Calculated properties

ZrSi2(001) contact to BaAgP(0001), lattice match 2; r²SCAN+rVV10 with HSE06 band edges (remark: this method failed a lab check: a barrier's change between two metals on one substrate); n-type SBH: 0.948 eV; p-type SBH: -0.213 eV
La(001) on YOF(0001) (rhombohedral oxyfluoride structure); r²SCAN+rVV10 with HSE06 band edges; n-type SBH: 1.46 eV
PdTe2(0001) contact to Y2O3(110); r²SCAN+rVV10 with HSE06 band edges (remark: this method failed a lab check: a barrier's change between two metals on one substrate); n-type SBH: 3.25 eV; p-type SBH: 2.42 eV
Sb/GaP(110) interface; r²SCAN with HSE06 band edges (remark: this method failed a lab check: a barrier's change between two contacts on one III–V crystal; this method failed a lab check: a barrier's change between two nitrides or other such compounds on Si or Ge); n-type SBH: 1.13 eV; p-type SBH: 1.11 eV
La on InAs(001); r²SCAN with HSE06 band edges (remark: this method failed a lab check: a barrier's change between two contacts on one III–V crystal; this method failed a lab check: a barrier's change between two nitrides or other such compounds on Si or Ge); n-type SBH: -0.827 eV; p-type SBH: 1.08 eV
P63/mmc Mg(10-10) on R-3m B(01-12); r²SCAN+rVV10 with HSE06 band edges (remark: this method failed a lab check: a barrier's change between two metals on one substrate); n-type SBH: 1.35 eV; p-type SBH: 0.701 eV
Au(111) contact to BeF2(10-10); r²SCAN+rVV10 with HSE06 band edges (remark: this method failed a lab check: a barrier's change between two metals on one substrate); n-type SBH: 4.30 eV; p-type SBH: 6.77 eV
Sc3Si5/Ga2AsSb(110) interface; r²SCAN with HSE06 band edges (remark: this method failed a lab check: a barrier's change between two contacts on one III–V crystal; this method failed a lab check: a barrier's change between two nitrides or other such compounds on Si or Ge); n-type SBH: 0.0411 eV; p-type SBH: 0.370 eV
Ta/ZnSe(001) interface; r²SCAN with HSE06 band edges (remark: this method failed a lab check: a barrier's change between two contacts on one III–V crystal; this method failed a lab check: a barrier's change between two nitrides or other such compounds on Si or Ge); n-type SBH: 1.30 eV; p-type SBH: 0.995 eV
Ag(111) contact to LuNiSb(110); r²SCAN+rVV10 with HSE06 band edges (remark: this method failed a lab check: a barrier's change between two metals on one substrate); n-type SBH: 0.310 eV; p-type SBH: 0.0337 eV
Fm-3m LaS(100) on Pnma Sb2S3(100); r²SCAN+rVV10 with HSE06 band edges (remark: this method failed a lab check: a barrier's change between two metals on one substrate); n-type SBH: 0.553 eV; p-type SBH: 1.23 eV
Rh(111) on La2SiO5(100) (X1 oxyorthosilicate structure); r²SCAN+rVV10 with HSE06 band edges; n-type SBH: 3.11 eV
Ta(110) contact to Ga2Te5(100); r²SCAN+rVV10 with HSE06 band edges (remark: this method failed a lab check: a barrier's change between two metals on one substrate); n-type SBH: 1.10 eV; p-type SBH: 0.394 eV
NdGa2(0001) contact to RbLaS2(0001); r²SCAN+rVV10 with HSE06 band edges (remark: this method failed a lab check: a barrier's change between two metals on one substrate; 4f levels left out); n-type SBH: -0.0538 eV; p-type SBH: 3.48 eV
Co(0001) on a Ta2O5(111) substrate; r²SCAN+rVV10 with HSE06 band edges; n-type SBH: 1.15 eV
Co2FeAl(111) contact to SmSI(0001); r²SCAN+rVV10 with HSE06 band edges (remark: this method failed a lab check: a barrier's change between two metals on one substrate; 4f levels left out); n-type SBH: 0.406 eV; p-type SBH: 2.77 eV
Pd(100) contact to Bi2TeO6(010); r²SCAN+rVV10 with HSE06 band edges (remark: this method failed a lab check: a barrier's change between two metals on one substrate); n-type SBH: 0.554 eV; p-type SBH: 2.41 eV
ZrSi2(010) contact to BeO(10-10); r²SCAN+rVV10 with HSE06 band edges (remark: this method failed a lab check: a barrier's change between two metals on one substrate); n-type SBH: 4.38 eV; p-type SBH: 5.22 eV
Au(110) contact to Ca2Ta2O7(110); r²SCAN+rVV10 with HSE06 band edges (remark: this method failed a lab check: a barrier's change between two metals on one substrate); n-type SBH: 1.88 eV; p-type SBH: 1.83 eV
Zr3Al3C5(0001) contact to SrHCl(001); r²SCAN+rVV10 with HSE06 band edges (remark: this method failed a lab check: a barrier's change between two metals on one substrate); n-type SBH: 0.876 eV; p-type SBH: 4.17 eV
Al(100) contact to SrCuAs(10-10); r²SCAN+rVV10 with HSE06 band edges (remark: this method failed a lab check: a barrier's change between two metals on one substrate); n-type SBH: 0.623 eV; p-type SBH: -0.0984 eV
WC/InAlAs2(110) interface; r²SCAN with HSE06 band edges (remark: this method failed a lab check: a barrier's change between two contacts on one III–V crystal; this method failed a lab check: a barrier's change between two nitrides or other such compounds on Si or Ge); n-type SBH: 0.328 eV; p-type SBH: 1.03 eV
TaS2(0001) contact to tetragonal ZrO2(100); r²SCAN+rVV10 with HSE06 band edges (remark: this method failed a lab check: a barrier's change between two metals on one substrate); n-type SBH: 4.35 eV; p-type SBH: 1.35 eV
VNi3(001) contact to BaNiO3(11-20); r²SCAN+rVV10 with HSE06 band edges (remark: this method failed a lab check: a barrier's change between two metals on one substrate); n-type SBH: 0.382 eV; p-type SBH: 2.82 eV